Computed values

Task: estimate the SevenNet-0 (machine-learned potential) result for Nb2InO6 (C2/m) (at a pressure of 8 GPa).
Answer: volume 13 Å³/atom